Simulation summary

A neutral missing Te atom in Sr3MgCdSb2Te2 (P3m1) (Te-rich) was studied in r2SCAN+rVV10, where its E_f equals 4.75 eV.
Within r2SCAN, a neutral missing Se atom in Li7BiSe2 (Immm) (Se-rich) is found to have an E_f of 4.71 eV.
A neutral O vacancy in Ag8Ir8O27 (Pm) (O-rich) was studied in r2SCAN, where its E_f equals 0.58 eV.
A neutral Mo vacancy in Y8WMo7O24 (P1) (Mo-rich) was studied in r2SCAN+U, where its E_f equals 0.30 eV.
A neutral missing O atom in Lu2Zn4ThO4S5 (I-4m2) (O-rich) was studied in r2SCAN, where its E_f equals 7.01 eV.
Within r2SCAN+rVV10, a neutral missing Te atom in BaCaYCuTeSe3 (Cmc2_1) (Te-rich) is found to have an E_f of 4.13 eV.
A neutral missing N atom in Li6UHf2N6 (P-31m) (N-rich) was studied in r2SCAN, where its E_f equals 4.35 eV.
Within r2SCAN+U, a neutral missing Ni atom in Ni11Mn2O13 (P-1) (Ni-rich) is found to have an E_f of 1.57 eV.
A neutral missing Se atom in Sr3Sn2Se5 (P-1) (Se-rich) was studied in r2SCAN+rVV10, where its E_f equals 3.29 eV.
Within r2SCAN+U, a neutral Mo vacancy in LiMoO2 (Cmc21) (Mo-rich) is found to have an E_f of 2.00 eV.
A neutral missing Sc atom in ScHBr2 (P6_3/mmc) (Sc-rich) was studied in r2SCAN, where its E_f equals 7.08 eV.
A neutral Y vacancy in Y7Co6Al5 (C2/m) (Y-rich) was studied in r2SCAN, where its E_f equals 2.45 eV.
A neutral missing Mo atom in MnMoTeO6 (P2_12_12) (Mo-rich) was studied in r2SCAN+U+rVV10, where its E_f equals 7.84 eV.
A neutral missing Ti atom in Hf8Ti25Si15 (I422) (Ti-rich) was studied in r2SCAN, where its E_f equals -0.57 eV.
A neutral Ni vacancy in NiPd4 (I4/mmm) (Ni-rich) was studied in r2SCAN, where its E_f equals 1.09 eV.
A neutral O vacancy in SrNb2O6 (P21/c) (O-rich) was studied in r2SCAN, where its E_f equals 5.83 eV.
A neutral missing O atom in ZrTeO5 (C2/c) (O-rich) was studied in r2SCAN, where its E_f equals 2.33 eV.
Within r2SCAN+rVV10, a neutral Sc vacancy in K9Sc6Sb7Se24 (C2/m) (Sc-rich) is found to have an E_f of 7.94 eV.
Within r2SCAN+rVV10, a neutral O vacancy in Ba2AuO3 (Cmcm) (O-rich) is found to have an E_f of 2.45 eV.
A neutral O vacancy in Ba12V4O19 (C2/m) (O-rich) was studied in r2SCAN, where its E_f equals 5.55 eV.
Within r2SCAN+U+rVV10, a neutral Mo vacancy in MoSiO2(PO4) (P21/c) (Mo-rich) is found to have an E_f of 5.90 eV.
Within r2SCAN, a neutral missing O atom in neodymium iridate (P2_1) (O-rich) is found to have an E_f of 2.69 eV.
Within r2SCAN+rVV10, a neutral missing Zn atom in Cd2Zn2Te3Se (C2) (Zn-rich) is found to have an E_f of 2.76 eV.
Within r2SCAN, a neutral Ta vacancy in Li3MgTaO5 (P-1) (Ta-rich) is found to have an E_f of 15.66 eV.
Within r2SCAN+rVV10, a neutral missing N atom in CaGaN (P4/nmm) (N-rich) is found to have an E_f of 1.55 eV.
Within r2SCAN+rVV10, a neutral missing Te atom in Mg9Zn2As4Te5 (I-4m2) (Te-rich) is found to have an E_f of 3.47 eV.
A neutral missing O atom in InPaO4 (P2/c) (O-rich) was studied in r2SCANh, where its E_f equals 4.67 eV.
Within r2SCAN+rVV10, a neutral missing Cu atom in Tl2CuVTe4 (Fddd) (Cu-rich) is found to have an E_f of 1.00 eV.
Within r2SCAN, a neutral missing O atom in rhombohedral indium oxide (O-rich) is found to have an E_f of 4.19 eV.
A neutral missing O atom in MgNi2(BO3)2 (Pnnm) (O-rich) was studied in r2SCAN+U, where its E_f equals 7.03 eV.
Within r2SCAN, a neutral missing O atom in Bi3Rh3O11 (Pn-3) (O-rich) is found to have an E_f of 1.21 eV.
A neutral Nd vacancy in SrNd3Os4Si12 (Imm2) (Nd-rich) was studied in r2SCAN, where its E_f equals 5.16 eV.